Computed values

ordered AlSb0.125As0.875 (space group F-43m, cubic), p-type carriers / PBEsol on HSE06 bands with spin–orbit coupling / density of states mass of all valleys at 300 K: 0.78 m_e / effective density of states at 300 K: 1.7 ×10¹⁹ per cm³ / modelled Seebeck coefficient at 1e18 per cm3 at 300 K: 400 μV/K / modelled highest power factor at 300 K: 15 μW/(cm K²) / electronic permittivity: 8.70 / static permittivity: 10.6
FeRuP4 (space group P2/m), at 300 K / DFT-r2SCAN / median free path (heat carriers): 60 nm / median speed (heat carriers): 4.2 km/s / median lifetime (heat carriers): 15 ps